DFT results

Task: estimate the PBEsol result for Sb diffusion along the (11-21)[1-100] symmetric tilt grain boundary in hcp Ru (remark: the same calculation in r2SCAN missed its lab check).
Answer: E_m of the substitutional Sb–Ru vacancy pair along [1-100] 1.97 eV and E_m of the substitutional Sb–Ru vacancy pair along [11-2-6] 1.97 eV